First-principles data

Al on C's site in Si2CN4 in Aea2 was studied in r2SCAN with HSE06 band edges (remark: this method missed its lab check on levels), where its zero-phonon line energy E_ZPL for capture of an electron by the defect with charge 0 equals 3.41 eV, its d_FC (electron capture, initial charge state 0) equals 0.80 eV, its mean phonon energy of the q → q − 1 electron-capture transition with q = 0 equals 83 meV, its classical barrier for nonradiative electron capture in the 0 charge state equals 2.11 eV and its luminescence band width at 300 K for capture of an electron by the defect with charge 0 equals 0.63 eV.
Within ωB97M-V//ωB97X-D3(BJ), the vapor-phase ligand metathesis of RhH(CO)4 with SiH2Cl2 giving RhCl(CO)4 and SiH3Cl (remark: not checked against measurements; part of the path wasn't followed, so the barrier may be higher) is found to have a ΔH‡(298 K) relative to separated reactants on the singlet surface of 136.8 kJ/mol.
the reaction SiH2OH* → SiHOH* + H* on Si-terminated Mo5Si3(110) was studied in harmonic transition-state theory on r2SCAN+rVV10//rev-vdW-DF2 (remark: the same calculation in rev-vdW-DF2 missed its lab check on barriers), where its log10 k_f(200 °C) in s⁻¹ equals 7.2, its log10 k_f(300 °C) in s⁻¹ equals 8.2, its log10 k_f(400 °C) in s⁻¹ equals 8.9 and its 300 °C reverse rate constant per site at unit coverages, log10(k/s⁻¹) equals 7.6.
the gas-phase reaction Se(OMe)2 + NH3 → Se(NH2)(OMe) + MeOH was studied in r2SCAN-D4//PBE0-D3(BJ) (remark: not checked against measurements), where its enthalpy of reaction at 298 K equals -2.7 kJ/mol.
Within DFT-r2SCAN, an O atom (bonded to 2 In and 1 Ga; 2.46 Å from the defect) at interstitial H (charge -1; as H on metal; nearest metals Ga at 1.7 Å, In at 1.9 Å, Zn at 2.7 Å, In at 3.1 Å and Zn at 3.2 Å) in amorphous phase of In-Ga-Zn-O with 1:1:2 cation stoichiometry (remark: such values missed their lab check; a learned potential made the glass; usually not the lowest form at this charge) is found to have a ¹⁷O QCC (C_Q) of 5.70 MHz and a η (EFG) of 0.39.
The reaction O-H* + SiH(NMe2)3 → O-SiH(NMe2)2* + HNMe2 (SiH(NMe2)3 = tris(dimethylamino)silane) at a full inhibitor layer of (dimethylamino)trimethylsilane (bound by SiMe3(NMe2) + H* → SiC3H9* + C2H7N; 2.8 per nm²), less one molecule per cell, on amorphous SiO2 surface with an OH density of 4.1 nm⁻² (1.45 nm² supercell) was studied in rev-vdW-DF2//r2SCAN+rVV10 (remark: not checked against measurements; a higher saddle may lie on the way; an unconfirmed saddle; one patch of a glass that a learned potential made; the slab has a lower form), where its apparent activation energy relative to the separated reactants equals 0.27 eV, its energy barrier with respect to the adsorbed state equals 0.91 eV and its ΔE‡ shift of the TS level by the inhibitor (inhibited − uninhibited, best site on each) equals 0.83 eV.
Within B3LYP-D4/C-PCM with no outer waters, aqueous [Mo(NH3)(H2O)5]³⁺ (octahedral, quartet) is found to have a d(O–H) of the most positively charged hydrogen of 0.974 angstrom, a zero-point vibrational energy of 427.1 kJ/mol and a coordination number of molybdenum of 6.
Ta(CH2)(CH3)2Cl2 adsorbed on the Si-terminated TaSi2(10-12) surface was studied in rev-vdW-DF2, where its longest Ta-C bond length in the adsorbate equals 2.26 angstrom, its C–H bond length in the adsorbate equals 1.16 angstrom and its longest Ta-Cl bond length in the adsorbate equals 2.78 angstrom.